Calculated properties

We ran LDA on ordered TlCl0.5Br0.5 [P4/mmm] and found that its hole eff. mass (directional harmonic avg.) is 0.286 mₑ, its VRH shear modulus G is 13.49 GPa, its modulus of elasticity (Hill average) is 35.86 GPa, its C11 is 53.41 GPa and its C12 is 25.96 GPa.
When a 2D form of GeBi2Te4 (uniaxially strained in-plane by +0.8%, normal to a shortest lattice vector) is calculated with PBE, the hole eff. mass (directional harmonic avg.) is 0.646 mₑ, the elastic strain energy is 0.291 meV/atom and the σ2D (uniaxial, tensile positive) is 0.612 N/m.
When In2Al5PAs6 [Cm] (under +1.8% shear between [100] and [010]) is calculated with PBE, the hole eff. mass (directional harmonic avg.) is 0.194 mₑ, the elastic strain energy is 0.719 meV/atom and the shear stress σs is 0.518 GPa.
We ran vdW-DF-C09 on Zn2AsI [R3m] and found that its hole eff. mass (directional harmonic avg.) is 0.144 mₑ, its VRH shear modulus G is 14.44 GPa, its modulus of elasticity (Hill average) is 38.81 GPa, its C11 is 92.04 GPa and its C12 is 42.52 GPa.
We ran r2SCAN+D4 on ZnI2 (zinc iodide) [P42/nmc] (remark: doubtful) and found that its hole eff. mass (directional harmonic avg.) is 0.721 mₑ.
We ran PBEsol on Ga2Al2B3As7 [I-4m2] (uniaxial [100] strain of -2.4%) and found that its hole eff. mass (directional harmonic avg.) is 0.198 mₑ, its elastic strain energy is 5.523 meV/atom and its uniaxial stress (tension positive) is -4.028 GPa.
When B12GeC2 [Cm] (-1.2% uniaxial strain along [001]) is calculated with PBEsol (remark: doubtful), the hole eff. mass (directional harmonic avg.) is 0.707 mₑ.
We ran LDA on RbLiTa2O6 (rubidium lithium tantalum oxide) [Fm-3m] (remark: doubtful) and found that its hole eff. mass (directional harmonic avg.) is 1.510 mₑ.
We ran PBEsol on SnCdZn2O4 (tin cadmium zinc oxide) [Pm] (remark: doubtful) and found that its hole eff. mass (directional harmonic avg.) is 1.454 mₑ.
When ordered Al0.75Ga0.25N [P3m1] is calculated with PBE, the hole eff. mass (directional harmonic avg.) is 0.779 mₑ.
We ran PBEsol on CaSnMoO6 (calcium tin molybdenum oxide) [P312] (remark: doubtful) and found that its hole eff. mass (directional harmonic avg.) is 4.164 mₑ.
We ran PBEsol on TiO2(B) [C2/m] (+3% biaxial strain in the (001) plane, other dimensions held) and found that its hole eff. mass (directional harmonic avg.) is 3.944 mₑ, its elastic strain energy is 27.06 meV/atom and its average in-plane stress (σxx + σyy)/2 (tensile > 0) is 11.59 GPa. As measured, unstrained TiO2 (anatase, I41/amd) has a hole mass of 0.8 m_e (298 K).
We ran LDA on GaB3N3As [Cm] (at 4 gigapascals) (remark: doubtful) and found that its hole eff. mass (directional harmonic avg.) is 0.391 mₑ.
We ran GLLB-SC on ordered Ga0.75Al0.25N [P3m1] (+1% isotropic strain within the (0001) plane) and found that its hole eff. mass (directional harmonic avg.) is 0.547 mₑ.
We ran vdW-DF-cx on TiSiO4 [Pmma] (remark: doubtful) and found that its hole eff. mass (directional harmonic avg.) is 1.311 mₑ.
When Li2TiO3 [C2/c] (-1.6% biaxial strain in the (001) plane) is calculated with PBE (remark: doubtful), the hole eff. mass (directional harmonic avg.) is 1.173 mₑ.